CaFe3Ti4O12 in Im-3 was studied in r2SCAN+U, where its atomic volume equals 10 Å^3/atom.
Within r2SCAN+U, La₁₁V₄O₂₆ in No. 2 is found to have an E_f of -3.5 eV per atom.